DFT results

| crystal | symmetry | method | result |
|---|---|---|---|
| Fe3O4 (ferrosoferric oxide) | Cmcm, orthorhombic | r2SCAN+U | lowest optical phonon frequency ω_opt(Γ) 46 cm-1 |
| Rb2Sb4S7 | P21/c, monoclinic | r2SCAN+rVV10 | lowest optical phonon frequency ω_opt(Γ) -25 cm-1; ω_max(Γ) with LO–TO splitting 350 cm-1 |
| GeAs4Te7 | P-3m1, trigonal | r2SCAN+D4 | lowest optical phonon frequency ω_opt(Γ) -60 cm-1; ω_max(Γ) with LO–TO splitting 203 cm-1 |
| Cd(OH)Cl (cadmium hydroxide chloride) | P63mc, hexagonal | r2SCAN+D4 | lowest optical phonon frequency ω_opt(Γ) 38 cm-1; ω_max(Γ) with LO–TO splitting 3731 cm-1; out-of-plane static dielectric constant 5.88 |
| Gd2Mo3O12 (gadolinium molybdate) | C2/c, monoclinic | r2SCAN+U+rVV10 | lowest optical phonon frequency ω_opt(Γ) 47 cm-1 |
| CrP3O9 (chromium(III) metaphosphate) | Cc, monoclinic | r2SCAN+U | lowest optical phonon frequency ω_opt(Γ) 85 cm-1 |
| defect chalcopyrite cadmium indium telluride | - | r2SCAN+rVV10 | lowest optical phonon frequency ω_opt(Γ) 46 cm-1; highest phonon frequency 184.9 cm-1 |
| kesterite Ag2ZnSiS4 | - | r2SCAN+rVV10 | lowest optical phonon frequency ω_opt(Γ) 27 cm-1; ω_max(Γ) with LO–TO splitting 535 cm-1; maximum principal static relative permittivity 8.53 |
| Fe6Ti4O15 | P-1, triclinic | r2SCAN+U | lowest optical phonon frequency ω_opt(Γ) 108 cm-1 |
| Mn2O(BO3) | P21/c, monoclinic | r2SCAN+U | lowest optical phonon frequency ω_opt(Γ) 84 cm-1 |
| trirutile nickel tantalate | - | r2SCAN+U | lowest optical phonon frequency ω_opt(Γ) 28 cm-1 |
| Mn3Fe4V6O24 | P-1, triclinic | r2SCAN+U+rVV10 | lowest optical phonon frequency ω_opt(Γ) 89 cm-1 |
| Ca4MnS5 | I-4 | r2SCAN+rVV10 | lowest optical phonon frequency ω_opt(Γ) 88 cm-1 |
| Ca2FeO3Br | P4/nmm | r2SCAN meta-GGA | lowest optical phonon frequency ω_opt(Γ) 46 cm-1 |
| La2Fe2S5 | Cmc21 | r2SCAN meta-GGA | lowest optical phonon frequency ω_opt(Γ) 56 cm-1 |
| SrLaMgRuO6 | P21, monoclinic | r2SCAN meta-GGA | lowest optical phonon frequency ω_opt(Γ) 78 cm-1 |